Simulation summary

crystal, space group, case, theory, remark, result
K2SnSeTe, P-1, -, DFT-r2SCAN, -, a 4.480 Å; unit-cell parameter b 9.202 Å; c-axis lattice parameter 9.788 Å
Si2GeSn, Fmm2, -, DFT-r2SCAN, -, a 4.035 Å; unit-cell parameter b 9.731 Å; c-axis lattice parameter 10.36 Å
GeCr2VSe6, R3, "titanium atom occupying a chromium lattice site (site 2 of 2), 1 in 8", DFT-r2SCAN, -, "a 6.482 Å; c-axis lattice parameter 17.22 Å; doped-site bond distance d_avg, averaged over the 6 nearest neighbours 2.559 Å; change in cell volume per atom 0.515 %"
SrRhCoO6, P312, -, DFT-r2SCAN, -, a 5.006 Å; c-axis lattice parameter 5.387 Å
Cs2AgF5, P4/mmm, -, DFT-r2SCAN, "doubtful: a missing or small moment may come from starting with too little spin, or none", a 6.133 Å; c-axis lattice parameter 4.751 Å
Be3Zn3SeTe5, P3m1, "bismuth atom occupying a tellurium lattice site (site 5 of 5), 1 in 15", DFT-r2SCAN, -, "a 4.086 Å; c-axis lattice parameter 20.47 Å; doped-site bond distance d_avg, averaged over the 4 nearest neighbours 2.621 Å; change in cell volume per atom 0.075 %"
Mg2Zn2Al, -, "(100) thin film, about 13 Å thick (on the ordered crystal's own axes)", DFT-PBEsol, -, a 4.132 Å; unit-cell parameter b 6.594 Å; ⟨d_NN⟩ 2.610 Å; thickness d from the bottommost to the topmost atom 11.77 Å
ScAlN2, Pm, "germanium atom occupying an aluminum lattice site (site 3 of 4), 1 in 8", DFT-r2SCAN, -, "a 5.833 Å; unit-cell parameter b 3.320 Å; c-axis lattice parameter 10.19 Å; doped-site bond distance d_avg, averaged over the 4 nearest neighbours 1.890 Å; change in cell volume per atom 0.694 %"
Ag4Zn, C2/m, -, DFT-r2SCAN, -, "a 9.044 Å; unit-cell parameter b 4.066 Å; c-axis lattice parameter 6.382 Å; ρ 9.917 g/cm³; ⟨d_NN⟩ 2.838 Å; ∠(a, c) of the conventional cell 134.8 °"
Na3InCl6, R-3, "bromine atom occupying a chlorine lattice site, 1 in 18", DFT-HSE06, -, "a 7.075 Å; doped-site bond distance d_avg, averaged over the 4 nearest neighbours 2.903 Å; change in cell volume per atom 0.963 %"
Sb2SeTe2, P-1, -, r²SCAN+D3(BJ), -, a 4.196 Å; unit-cell parameter b 11.09 Å; c-axis lattice parameter 11.29 Å; ρ 6.215 g/cm³; ⟨d_NN⟩ 2.928 Å; average layer spacing d_avg 10.13 Å
InSbS, C2/m, "tellurium atom occupying a sulfur lattice site, 1 in 12", r²SCAN+D3(BJ), -, "a 12.39 Å; unit-cell parameter b 4.005 Å; c-axis lattice parameter 7.888 Å; doped-site bond distance d_avg, averaged over the 3 nearest neighbours 2.857 Å; change in cell volume per atom 1.804 %"
Sr2RhNi3Sb4, C222, "copper atom occupying a nickel lattice site (4-fold site), 1 in 9", DFT-r2SCAN, "doubtful: the k-mesh, or the interpolation on it, may be too coarse", a 6.423 Å; unit-cell parameter b 6.440 Å
hexagonal Ni3Sn, -, "rhodium atom occupying a nickel lattice site, 1 in 18", DFT-r2SCAN, -, "a 5.278 Å; c-axis lattice parameter 4.224 Å; doped-site bond distance d_avg, averaged over the 12 nearest neighbours 2.648 Å; change in cell volume per atom 1.396 %"
KNbO3, P4mm, "magnesium atom occupying a potassium lattice site, 1 in 6", DFT-PBEsol, -, "a 3.988 Å; c-axis lattice parameter 4.019 Å; doped-site bond distance d_avg, averaged over the 12 nearest neighbours 2.719 Å; change in cell volume per atom -0.265 %"
In3Al3B2N8, Cmm2, "lead atom occupying an indium lattice site (site 2 of 2), 1 in 6", DFT-r2SCAN, -, "a 6.204 Å; unit-cell parameter b 6.339 Å; c-axis lattice parameter 8.868 Å; doped-site bond distance d_avg, averaged over the 4 nearest neighbours 2.177 Å; change in cell volume per atom 1.157 %"
BaNb7O9, P4/mmm, "bismuth atom occupying a niobium lattice site (site 3 of 3), 1 in 14", DFT-r2SCAN, -, "a 4.225 Å; c-axis lattice parameter 12.57 Å; doped-site bond distance d_avg, averaged over the 4 nearest neighbours 2.365 Å; change in cell volume per atom 2.146 %"
AgInSe2, R-3m, "chlorine atom occupying a selenium lattice site, 1 in 26", DFT-PBEsol, -, "a 3.940 Å; c-axis lattice parameter 19.41 Å; doped-site bond distance d_avg, averaged over the 6 nearest neighbours 2.882 Å; change in cell volume per atom 0.308 %"
Rb2NaMnO4, P21/m, "Ru substituting for Mn, 1 in 4", DFT-r2SCAN, -, "a 5.974 Å; unit-cell parameter b 5.990 Å; c-axis lattice parameter 7.885 Å; doped-site bond distance d_avg, averaged over the 4 nearest neighbours 1.825 Å; change in cell volume per atom 1.959 %"
ScTaO4, Pmn21, "fluorine atom occupying an oxygen lattice site (site 2 of 4), 1 in 16", DFT-r2SCAN, -, "a 3.931 Å; unit-cell parameter b 6.363 Å; c-axis lattice parameter 9.406 Å; doped-site bond distance d_avg, averaged over the 2 nearest neighbours 2.042 Å; change in cell volume per atom 0.700 %"
Na2Ti6O13, C2/m, "Pb substituting for Na, 1 in 4", DFT-r2SCAN, -, "a 15.07 Å; unit-cell parameter b 3.756 Å; c-axis lattice parameter 9.228 Å; doped-site bond distance d_avg, averaged over the 4 nearest neighbours 2.630 Å; change in cell volume per atom 0.832 %"
BaIr2RhGa4, R-3m, "platinum atom occupying an iridium lattice site, 1 in 8", DFT-r2SCAN, -, "a 4.239 Å; c-axis lattice parameter 28.92 Å; doped-site bond distance d_avg, averaged over the 10 nearest neighbours 2.760 Å; change in cell volume per atom 0.282 %"
CsK2InCl6, R3, -, DFT-HSE06, -, a 7.748 Å; c-axis lattice parameter 20.35 Å
NbMoCoAl9, P312, "zinc atom occupying an aluminum lattice site (site 3 of 4), 1 in 27", DFT-r2SCAN, -, "a 4.888 Å; c-axis lattice parameter 8.688 Å; doped-site bond distance d_avg, averaged over the 12 nearest neighbours 2.784 Å; change in cell volume per atom -0.160 %"